Computed values

PET-OMat-S (machine-learned potential) predicts that GaAl3P2Sb2 in Cm has a shear modulus (Hill average) of 32.67 GPa, a Young's modulus (Hill average) of 82.67 GPa, a highest zone-centre vibration of the computed cell of 405.2 cm⁻¹, a Poisson's ratio (Hill average) of 0.265, a Vickers hardness (empirical estimate) of 4.933 GPa and a longitudinal speed of sound in a polycrystal of 5.216 km/s. MACE-MPA-0 (machine-learned potential) predicts that orthorhombic PdCu3Ag5 in Imm2, #44 has a shear modulus (Hill average) of 33.71 GPa, a Young's modulus (Hill average) of 91.17 GPa, a highest zone-centre vibration of the computed cell of 175.2 cm⁻¹, an energy of mixing from PdCu8 and PdAg8 in the I4/mmm structure of 75.36 meV/atom, a Poisson's ratio (Hill average) of 0.352 and a longitudinal speed of sound in a polycrystal of 3.887 km/s.